First-principles data

Crystal  System  Method  Remark  Shortest Hf-O bond distance [angstrom]  Largest bonded Hf–O distance [angstrom]  Hf–I(ads) bond length [angstrom]
hydroxylated m-HfO2(-111) with terminal and bridging OH coverages of 2.3 and 2.3 nm⁻²  surface Hf atom (bonded to 6 O, and to I of the adsorbate; 1.8 Å below the adsorbate-free surface's top heavy atom; one of 3 alike) beside reacted HfI4 (split into HfI3 (on Hf and O) and I (on Hf)), adsorption density 0.76 nm⁻²  r2SCAN+rVV10  other products may be lower  2.03  2.41  3.21